1. PuRh₃ (Pm3̄m, cubic), (111) facet, 4.5 Å film: rev-vdW-DF2 (remark: doubtful: it includes the strain energy of another functional's geometry) γ_surf 2.16 J/m²
2. IrZnIn₂ (P6₃/mmc, hexagonal), neutral Ne interstitial, 32-atom cell, from the pure elements: SevenNet-l3i5 (machine-learned potential) defect formation enthalpy ΔH_f 1.31 eV